First-principles data

| compound | symmetry | theory | Na NQCC (absolute value) [MHz] | highest NQR transition frequency for Na [MHz] | zz component of the Pb electric-field-gradient tensor in its principal axis system [×10²¹ V/m²] | Pb-site field-gradient asymmetry parameter |
|---|---|---|---|---|---|---|
| monoclinic ordered K0.5Na0.5PbF3 | P21/c | r²SCAN | 2.11 | 1.13 | -6.74 | 0.47 |